Relaxed structures from a DFT study of Al(C2H5)3 adsorbed on Al/Rh-terminated RhAl(110) precovered with 3.0 PF3 per nm²

They can include metastable forms and reference structures, such as a clean host or a free molecule. Learned potentials proposed many of the starting structures, and made any amorphous part.

A slab (Al33C6F9H15P3Rh32), relaxed in rev-vdW-DF2 with the first 32 atoms held:
98
Lattice="10.3569 0 0 -3.4523 9.7646 0 0 0 27.5" pbc="T T F"
Rh 0.863 1.221 6
Al 3.452 1.221 6
Rh 6.042 1.221 6
Al 8.631 1.221 6
Al 0 3.662 6
Rh 2.589 3.662 6
Al 5.178 3.662 6
Rh 7.768 3.662 6
Rh -0.863 6.103 6
Al 1.726 6.103 6
Rh 4.315 6.103 6
Al 6.905 6.103 6
Al -1.726 8.544 6
Rh 0.863 8.544 6
Al 3.452 8.544 6
Rh 6.042 8.544 6
Al 0 0 8.114
Rh 2.589 0 8.114
Al 5.178 0 8.114
Rh 7.768 0 8.114
Rh -0.863 2.441 8.114
Al 1.726 2.441 8.114
Rh 4.315 2.441 8.114
Al 6.905 2.441 8.114
Al -1.726 4.882 8.114
Rh 0.863 4.882 8.114
Al 3.452 4.882 8.114
Rh 6.042 4.882 8.114
Rh -2.589 7.324 8.114
Al 0 7.324 8.114
Rh 2.589 7.324 8.114
Al 5.179 7.324 8.114
Rh 0.876 1.208 10.225
Al 3.463 1.226 10.24
Rh 6.061 1.209 10.179
Al 5.173 3.643 10.235
Al 0 3.661 10.248
Rh 2.586 3.66 10.164
Rh 7.747 3.671 10.222
Rh -0.862 6.099 10.163
Al 1.723 6.097 10.226
Rh 4.315 6.106 10.244
Al 6.907 6.115 10.237
Al -1.741 8.535 10.237
Rh 0.866 8.545 10.245
Rh 6.025 8.559 10.18
Al 8.638 1.231 10.285
Al 3.458 8.553 10.266
Rh 4.316 2.429 12.241
Rh 0.882 4.906 12.232
Rh 7.758 7.317 12.24
Al 3.453 4.828 12.327
Al -0.048 7.304 12.327
Al 5.231 0.025 12.383
Rh 7.782 0.021 12.376
Al 10.332 0 12.396
Al 6.914 2.413 12.394
Rh -0.81 2.505 12.399
Al 1.73 2.464 12.369
Al -1.701 4.888 12.357
Rh 6.05 4.875 12.437
Rh 2.57 7.291 12.45
Al 5.187 7.383 12.375
Rh -0.863 9.763 12.447
P 2.7 0.06 14.61
C -0.818 2.746 14.577
P 6.039 5.054 14.59
P 2.309 6.941 14.572
Al 8.018 0.295 14.893
H -0.454 1.767 14.918
H 8.482 2.831 14.862
H 1.054 3.747 15.109
H -0.351 4.831 15.069
F 4.117 0.118 15.319
C -0.022 3.813 15.318
F 2.772 5.597 15.284
F 5.422 6.355 15.258
F 0.884 7.012 15.275
H 6.568 8.445 15.347
F 2.054 1.267 15.418
F 7.397 5.075 15.413
F 5.267 4.022 15.502
F -1.337 8.656 15.494
H 5.969 1.817 15.561
F 3.031 7.924 15.603
C 6.029 9.192 15.948
C 6.753 1.263 16.094
H 10.221 0.22 16.158
H -0.155 3.686 16.41
H 6.224 0.416 16.569
H 7.756 3.087 16.822
C 7.369 2.132 17.202
H 4.895 7.754 17.183
C 5.609 8.579 17.297
H 8.207 1.631 17.71
H 6.485 8.177 17.834
H 6.623 2.378 17.977
H 5.141 9.324 17.956

A slab (Al33C6F9H15P3Rh32), relaxed in rev-vdW-DF2 with the first 32 atoms held:
98
Lattice="10.3569 0 0 -3.4523 9.7646 0 0 0 27.5" pbc="T T F"
Rh 0.863 1.221 6
Al 3.452 1.221 6
Rh 6.042 1.221 6
Al 8.631 1.221 6
Al 0 3.662 6
Rh 2.589 3.662 6
Al 5.178 3.662 6
Rh 7.768 3.662 6
Rh -0.863 6.103 6
Al 1.726 6.103 6
Rh 4.315 6.103 6
Al 6.905 6.103 6
Al -1.726 8.544 6
Rh 0.863 8.544 6
Al 3.452 8.544 6
Rh 6.042 8.544 6
Al 0 0 8.114
Rh 2.589 0 8.114
Al 5.178 0 8.114
Rh 7.768 0 8.114
Rh -0.863 2.441 8.114
Al 1.726 2.441 8.114
Rh 4.315 2.441 8.114
Al 6.905 2.441 8.114
Al -1.726 4.882 8.114
Rh 0.863 4.882 8.114
Al 3.452 4.882 8.114
Rh 6.042 4.882 8.114
Rh -2.589 7.324 8.114
Al 0 7.324 8.114
Rh 2.589 7.324 8.114
Al 5.179 7.324 8.114
Rh 0.824 1.24 10.183
Al 3.444 1.202 10.237
Rh 6.01 1.237 10.22
Rh 2.627 3.63 10.206
Al -0.003 3.666 10.247
Rh 7.744 3.673 10.223
Rh -0.856 6.103 10.163
Al 1.732 6.088 10.231
Al 6.913 6.12 10.231
Rh 0.91 8.51 10.215
Al -1.726 8.55 10.224
Rh 6.029 8.556 10.174
Al 8.625 1.235 10.269
Al 5.183 3.66 10.273
Rh 4.324 6.101 10.252
Al 3.46 8.548 10.254
Rh 2.583 0 12.222
Rh 0.888 4.902 12.226
Rh -2.582 7.337 12.219
Rh 7.79 0.03 12.321
Al 1.658 2.429 12.323
Al 3.466 4.848 12.347
Al -1.676 4.895 12.317
Al 6.905 2.423 12.394
Rh -0.854 2.5 12.425
Al -0.043 7.342 12.382
Al 5.194 7.399 12.362
Al 1.758 9.736 12.374
Al -3.438 9.762 12.416
Rh 4.28 2.398 12.483
Rh 6.087 4.922 12.475
Rh 2.589 7.283 12.474
P 3.725 2.082 14.578
C -0.785 2.752 14.598
P 6.404 5.28 14.605
P 2.372 7.02 14.622
Al 8.393 0.396 14.742
H -0.139 1.929 14.936
H 0.726 4.289 14.904
H -2.99 9.137 14.889
F 2.196 2.313 15.013
H 8.55 2.588 14.981
H -0.925 4.898 15.074
F 7.508 6.303 15.123
F 3.874 0.691 15.321
H 6.423 1.862 15.335
C -0.277 4.031 15.259
F 2.539 5.595 15.306
F 1.023 7.415 15.363
F 5.237 5.815 15.532
F 6.854 4.098 15.56
F 3.348 7.778 15.62
C 6.521 9.279 15.592
F 4.316 2.994 15.73
H 6.149 8.252 15.763
C 6.918 1.055 15.895
H 6.174 0.248 15.951
H -0.22 3.898 16.357
H 0.529 1.107 16.815
C 0.157 0.076 16.917
C 7.251 1.542 17.312
H 8.052 2.298 17.322
H -2.456 9.233 17.293
H 9.741 0.087 17.698
H 6.371 1.999 17.795
H 7.579 0.711 17.953

A slab (Al33C6F9H15P3Rh32), relaxed in rev-vdW-DF2 with the first 32 atoms held:
98
Lattice="10.3569 0 0 -3.4523 9.7646 0 0 0 27.5" pbc="T T F"
Rh 0.863 1.221 6
Al 3.452 1.221 6
Rh 6.042 1.221 6
Al 8.631 1.221 6
Al 0 3.662 6
Rh 2.589 3.662 6
Al 5.178 3.662 6
Rh 7.768 3.662 6
Rh -0.863 6.103 6
Al 1.726 6.103 6
Rh 4.315 6.103 6
Al 6.905 6.103 6
Al -1.726 8.544 6
Rh 0.863 8.544 6
Al 3.452 8.544 6
Rh 6.042 8.544 6
Al 0 0 8.114
Rh 2.589 0 8.114
Al 5.178 0 8.114
Rh 7.768 0 8.114
Rh -0.863 2.441 8.114
Al 1.726 2.441 8.114
Rh 4.315 2.441 8.114
Al 6.905 2.441 8.114
Al -1.726 4.882 8.114
Rh 0.863 4.882 8.114
Al 3.452 4.882 8.114
Rh 6.042 4.882 8.114
Rh -2.589 7.324 8.114
Al 0 7.324 8.114
Rh 2.589 7.324 8.114
Al 5.179 7.324 8.114
Rh 0.882 1.202 10.223
Al 3.466 1.234 10.231
Rh 6.057 1.213 10.174
Rh 7.799 3.632 10.183
Al 0.005 3.66 10.247
Rh 2.587 3.668 10.163
Al 5.184 3.664 10.224
Rh -0.906 6.127 10.205
Al 1.71 6.103 10.231
Rh 4.268 6.136 10.214
Al 6.889 6.089 10.237
Rh 6.067 8.52 10.22
Al 8.646 1.22 10.269
Al -1.73 8.548 10.273
Rh 0.858 8.552 10.251
Al 3.453 8.552 10.254
Rh 4.326 2.452 12.219
Rh 0.873 4.912 12.226
Rh 6.044 4.877 12.221
Rh 7.789 0.031 12.321
Al 1.721 2.493 12.317
Al 8.642 4.814 12.323
Al -0.037 7.325 12.347
Al 5.244 0.04 12.362
Rh -0.81 2.47 12.425
Al 6.897 2.454 12.416
Al 3.484 4.848 12.382
Al 5.141 7.344 12.374
Al 6.887 9.759 12.394
Rh 2.611 0.056 12.474
Rh 2.55 7.31 12.474
Rh 7.739 7.276 12.483
P 2.843 0.474 14.604
C -0.596 2.618 14.598
P 7.625 6.647 14.578
P 2.375 7.016 14.621
Al 7.931 0.722 14.742
H 6.154 2.666 14.886
H 8.77 2.951 14.936
H 0.346 4.556 14.905
H -0.409 1.6 14.98
F 8.351 5.282 15.012
F 3.438 1.857 15.123
H 1.473 3.204 15.074
C 0.439 3.524 15.259
F 6.262 6.326 15.32
F 0.975 6.699 15.305
H 6.516 9.116 15.339
F 3.196 5.876 15.363
F 0.284 9.317 15.532
F 1.578 0.503 15.559
C 6.572 1.919 15.591
F 2.764 8.188 15.619
F -2.069 7.508 15.73
H 5.728 1.225 15.764
C 5.591 9.318 15.899
H 5.077 8.348 15.959
H 0.294 3.533 16.357
H 7.769 3.313 16.81
C 6.92 2.619 16.914
C 9.392 0.035 17.313
H 9.838 1.042 17.32
H 6.067 3.209 17.287
H 7.187 1.897 17.698
H 6.663 9.123 17.799
H 8.499 0.071 17.954

A slab (Al33C6F9H15P3Rh32), relaxed in rev-vdW-DF2 with the first 32 atoms held:
98
Lattice="10.3569 0 0 -3.4523 9.7646 0 0 0 27.5" pbc="T T F"
Rh 0.863 1.221 6
Al 3.452 1.221 6
Rh 6.042 1.221 6
Al 8.631 1.221 6
Al 0 3.662 6
Rh 2.589 3.662 6
Al 5.178 3.662 6
Rh 7.768 3.662 6
Rh -0.863 6.103 6
Al 1.726 6.103 6
Rh 4.315 6.103 6
Al 6.905 6.103 6
Al -1.726 8.544 6
Rh 0.863 8.544 6
Al 3.452 8.544 6
Rh 6.042 8.544 6
Al 0 0 8.114
Rh 2.589 0 8.114
Al 5.178 0 8.114
Rh 7.768 0 8.114
Rh -0.863 2.441 8.114
Al 1.726 2.441 8.114
Rh 4.315 2.441 8.114
Al 6.905 2.441 8.114
Al -1.726 4.882 8.114
Rh 0.863 4.882 8.114
Al 3.452 4.882 8.114
Rh 6.042 4.882 8.114
Rh -2.589 7.324 8.114
Al 0 7.324 8.114
Rh 2.589 7.324 8.114
Al 5.179 7.324 8.114
Rh 0.905 1.189 10.197
Al 3.467 1.239 10.246
Rh 6.078 1.199 10.22
Al 8.641 1.235 10.239
Al -0.013 3.649 10.239
Rh 2.555 3.691 10.211
Al 5.175 3.658 10.243
Rh 7.765 3.666 10.17
Rh -0.825 6.07 10.215
Al 1.735 6.123 10.247
Rh 4.32 6.106 10.176
Al 6.905 6.103 10.24
Al -1.74 8.519 10.241
Rh 0.822 8.574 10.21
Rh 5.997 8.569 10.212
Al 3.441 8.531 10.252
Rh -0.857 2.441 12.229
Rh 7.753 7.307 12.232
Al 1.717 2.442 12.337
Rh 4.299 2.441 12.256
Rh 6.027 4.872 12.285
Rh 2.584 7.333 12.251
Al 6.903 9.751 12.335
Al 5.183 0.001 12.373
Al 6.904 2.508 12.39
Al 3.494 4.907 12.378
Al 8.566 4.872 12.448
Al -0.015 7.314 12.365
Rh -0.873 9.758 12.448
Rh 7.77 0.03 12.467
Rh 0.857 4.879 12.457
Al 5.187 7.284 12.453
P 2.502 0.017 14.627
P 7.945 0.191 14.637
P 0.923 4.815 14.631
H 4.046 2.568 14.675
H 3.604 6.265 14.721
Al 5.67 4.582 15.014
H 5.167 7.041 15.015
H 5.683 2.013 15.054
H -1.999 6.368 15.164
F 8.082 1.618 15.309
C 4.919 2.754 15.346
F 2.052 1.335 15.382
F -0.141 3.976 15.435
F 2.193 4.219 15.361
C 4.508 6.217 15.365
F -1.921 8.819 15.398
F 5.718 9.307 15.403
F 0.83 6.154 15.469
F 0.35 9.456 15.462
F 3.346 9.405 15.569
H 7.972 3.945 16.027
C 7.272 4.777 16.186
C 7.978 6.12 16.174
H 7.293 6.937 16.448
C 4.54 2.525 16.818
C 4.147 6.425 16.837
H -1.516 6.177 16.861
H 4.225 1.492 17.035
H 3.602 7.368 17.012
H 3.723 3.189 17.137
H 6.826 4.599 17.186
H 3.512 5.609 17.212
H 5.404 2.735 17.468
H 5.051 6.451 17.466

A slab (Al33C6F9H15P3Rh32), relaxed in rev-vdW-DF2 with the first 32 atoms held:
98
Lattice="10.3569 0 0 -3.4523 9.7646 0 0 0 27.5" pbc="T T F"
Rh 0.863 1.221 6
Al 3.452 1.221 6
Rh 6.042 1.221 6
Al 8.631 1.221 6
Al 0 3.662 6
Rh 2.589 3.662 6
Al 5.178 3.662 6
Rh 7.768 3.662 6
Rh -0.863 6.103 6
Al 1.726 6.103 6
Rh 4.315 6.103 6
Al 6.905 6.103 6
Al -1.726 8.544 6
Rh 0.863 8.544 6
Al 3.452 8.544 6
Rh 6.042 8.544 6
Al 0 0 8.114
Rh 2.589 0 8.114
Al 5.178 0 8.114
Rh 7.768 0 8.114
Rh -0.863 2.441 8.114
Al 1.726 2.441 8.114
Rh 4.315 2.441 8.114
Al 6.905 2.441 8.114
Al -1.726 4.882 8.114
Rh 0.863 4.882 8.114
Al 3.452 4.882 8.114
Rh 6.042 4.882 8.114
Rh -2.589 7.324 8.114
Al 0 7.324 8.114
Rh 2.589 7.324 8.114
Al 5.179 7.324 8.114
Rh 5.999 1.246 10.21
Al 8.619 1.2 10.241
Rh 0.824 1.251 10.213
Rh 2.631 3.635 10.209
Rh 7.811 3.633 10.209
Al 0.014 3.679 10.248
Al 5.189 3.675 10.242
Rh -0.903 6.136 10.212
Al 1.724 6.103 10.235
Rh 4.316 6.103 10.175
Al 6.896 6.088 10.241
Rh 0.862 8.546 10.179
Al 3.449 8.544 10.234
Rh 6.082 8.512 10.211
Al -1.716 8.56 10.25
Al 3.441 1.206 10.251
Rh 0.867 4.89 12.236
Rh 6.048 4.88 12.236
Rh 2.585 7.321 12.245
Rh 4.304 9.751 12.226
Rh 2.584 0.003 12.253
Al 6.912 2.426 12.349
Al 1.738 2.458 12.379
Al -1.709 4.888 12.363
Al 3.433 4.931 12.407
Al 0.046 7.329 12.418
Al 5.131 7.316 12.41
Al 1.726 9.727 12.438
Al 6.893 9.762 12.36
Rh 9.489 2.433 12.47
Rh 4.327 2.46 12.458
Rh 7.76 7.318 12.466
P 4.475 2.632 14.626
P 7.756 7.328 14.633
P -0.857 2.433 14.652
F 4.366 4.057 15.308
H 2.901 7.269 15.329
F 0.505 2.214 15.423
F 5.799 2.175 15.368
F 9.015 3.72 15.439
F -1.214 7.124 15.421
F 7.282 8.607 15.436
H 3.588 8.902 15.374
H 1.03 8.979 15.38
F 8.65 1.377 15.459
F 6.933 6.265 15.461
F 3.444 1.887 15.553
H 1.469 5.06 15.78
C 2.978 8.179 15.948
C 1.594 8.736 16.308
H 3.559 7.909 16.845
H 1.705 9.71 16.82
C 1.694 4.964 16.858
H 2.704 5.375 17.004
H 1.814 0.381 17.08
H 1.747 3.885 17.082
Al 0.376 7.627 17.424
H -0.332 5.206 17.623
C 0.657 5.694 17.724
C 2.11 0.235 18.13
H 3.001 0.859 18.296
H -1.99 7.926 18.315
C -1.065 8.52 18.441
H 1.301 0.653 18.752
H 0.912 5.562 18.794
H -0.82 8.406 19.515

A slab (Al32F9P3Rh32), relaxed in rev-vdW-DF2 with the first 32 atoms held:
76
Lattice="10.3569 0 0 -3.4523 9.7646 0 0 0 27.5" pbc="T T F"
Rh 0.863 1.221 6
Al 3.452 1.221 6
Rh 6.042 1.221 6
Al 8.631 1.221 6
Al 0 3.662 6
Rh 2.589 3.662 6
Al 5.178 3.662 6
Rh 7.768 3.662 6
Rh -0.863 6.103 6
Al 1.726 6.103 6
Rh 4.315 6.103 6
Al 6.905 6.103 6
Al -1.726 8.544 6
Rh 0.863 8.544 6
Al 3.452 8.544 6
Rh 6.042 8.544 6
Al 0 0 8.114
Rh 2.589 0 8.114
Al 5.178 0 8.114
Rh 7.768 0 8.114
Rh -0.863 2.441 8.114
Al 1.726 2.441 8.114
Rh 4.315 2.441 8.114
Al 6.905 2.441 8.114
Al -1.726 4.882 8.114
Rh 0.863 4.882 8.114
Al 3.452 4.882 8.114
Rh 6.042 4.882 8.114
Rh -2.589 7.324 8.114
Al 0 7.324 8.114
Rh 2.589 7.324 8.114
Al 5.179 7.324 8.114
Rh 0.865 1.218 10.172
Al 3.44 1.2 10.241
Al 8.629 1.228 10.234
Rh 6.001 1.252 10.213
Rh 2.628 3.63 10.213
Al -0.002 3.656 10.232
Rh 7.723 3.694 10.21
Rh -0.865 6.102 10.175
Al 1.725 6.083 10.246
Rh 4.316 6.104 10.248
Al 6.912 6.12 10.243
Al -1.725 8.547 10.235
Rh 0.907 8.51 10.208
Rh 6.044 8.547 10.175
Al 3.466 8.558 10.245
Al 5.178 3.666 10.283
Rh 7.776 0.019 12.239
Rh 9.485 2.438 12.234
Rh 0.868 4.875 12.238
Rh -2.587 7.336 12.241
Rh -0.863 9.747 12.23
Al 1.744 9.748 12.334
Al 1.656 2.431 12.388
Al 6.943 2.435 12.43
Al -1.671 4.859 12.376
Al 3.437 4.86 12.382
Al -0.036 7.31 12.39
Al 5.196 7.388 12.359
Al 0.004 0.019 12.474
Rh 4.285 2.4 12.479
Rh 6.065 4.926 12.47
Rh 2.599 7.311 12.461
P 4.054 2.066 14.635
P 6.393 5.18 14.623
P 2.439 7.371 14.639
F 2.863 1.199 15.217
F 7.611 6.027 15.184
F 1.164 8.035 15.311
F 5.214 1.362 15.449
F 6.65 3.897 15.514
F 5.282 5.844 15.531
F 2.412 6.031 15.471
F 3.524 8.136 15.49
F 3.849 3.311 15.589
